First-principles data

| Compound | Case | Functional | Remark | Result |
|---|---|---|---|---|
| the aqueous cleavage of the Ge-H bond of Ge(SiH3)3-H (a cluster model of SiGe) by water | 3 further explicit waters, in pure water, direct path with no adduct | r²SCAN-D4/SMD//B3LYP-D4 | this method missed its lab check; ωB97M-V's barriers for Ge and SiGe are far above those from measured etch rates | ΔG‡(25 °C, largest rise from reactants or any earlier minimum) 181.5 kJ/mol; common logarithm of the transition-state theory (TST) rate per bond per second in pure water at 25 °C -19.0 |
| cubic indium oxide | point defect S(O), charge +3, spin 1/2, about C1 symmetry, nucleus: S with 1 O at 1.59 Å and 3 In at 2.51 to 2.63 Å, part of the defect and with the most spin | DFT-HSE06 | this charge is never the stable one | CQ(³³S) 45.8 MHz; quadrupole asymmetry parameter 0.65; net spin within the atom's Voronoi cell 0.451 electrons; s-projected spin magnetization within the atom's PAW sphere 0.012 electrons; p contribution to the site's PAW-sphere spin magnetisation 0.302 electrons; integrated d spin density inside the atomic PAW sphere 0.003 electrons |
| adsorbate-free CoSi₂(111) cut to expose an intact Si-Co-Si sandwich layer | surface Co atom (bonded to 7 Si, and to Cl of the adsorbate; 0.5 Å below the adsorbate-free surface's top heavy atom) beside reacted GeCl4 (split into Cl3Ge (on Co and Si) and Cl (on Co and Si)), surface coverage 0.91 nm⁻² | PBEsol ΔSCF on r²SCAN+rVV10 geometries | its lab check passed, but had no case like this; its calibration, in a metal, may not carry over; other products may be lower | Co 2p3/2 core-electron binding energy (CEBE) from EF on a scale anchored to one measured line 778.37 eV |
| H–Re pair (neutral atoms, isolated) | energies in the center-of-mass system, collision at zero impact parameter, lowest state found | scalar-relativistic PBE0 | not checked against measurements | internuclear separation at closest approach for E = 300 eV 0.3707 Å; internuclear separation at closest approach for E = 1000 eV 0.2231 Å; internuclear separation at closest approach for E = 3000 eV 0.1294 Å |
| Ta single atom on pristine 2D hexagonal bilayer SiO₂, free-standing | - | RPBE on r²SCAN+rVV10 geometries | the same calculation in r2SCAN+rVV10 missed its lab check; a lower path may be missing | transition-state energy for penetration relative to the free atom 1.51 eV |
| MoCp(CO) adsorbed on Mo(110) | - | rev-vdW-DF2 | close to its periodic image, so may depend on the cell's size | adsorbate net charge from Bader charge analysis -2.00 e; Δφ on adsorption at 1.12 nm² per adsorbate -0.71 eV; maximum harmonic vibrational wavenumber of the adsorbate 3095 1/cm |
| pristine α-Al₂O₃(0001) | C atom (bonded to 3 H and N; one of 6 alike) of intact adsorbed SiH(NMe2)3, surface coverage 0.73 nm⁻² | r²SCAN ΔSCF on r²SCAN+rVV10 geometries | not checked against measurements | chemical shift ΔEb of the C 1s core level relative to C with 3 H and one N as bonded neighbours in an isolated HSi(NMe2)3 molecule 0.39 eV; ΔBE_initial(C 1s) vs. C bonded to 3 H and N in SiH(NMe2)3(g) 1.46 eV; final-state (screening) part of the C 1s shift (relative to C bonded to 3 H and N in gaseous SiH(NMe2)3) -1.07 eV |
| Y–I pair (neutral atoms, isolated) | lowest state found, classical two-body scattering using the repulsive portion of V(R), COM collision energy | scalar-relativistic PBE0 | not checked against measurements | transport cross section at 100 eV 5.88 Å²; transport cross section at 300 eV 3.55 Å²; transport cross section at 1000 eV 1.90 Å²; transport cross section at 3000 eV 1.01 Å² |